Q: What does r2SCAN+rVV10 give for amorphous Si77Sr23 oxide (remark: a learned potential made the glass; the cells have voids)?
A: The mass density is 2.85 g/cm^3.

Q: What does r2SCAN with HSE06's shift give for amorphous SiCaAlON (28.3 at.% Si, 8 at.% Ca, 5.9 at.% Al, 26.6 at.% O and 31.2 at.% N) (remark: a learned potential made the glass)?
A: The calculated E<sub>Tauc</sub> is 5.117 eV and the n(633 nm) is 1.840.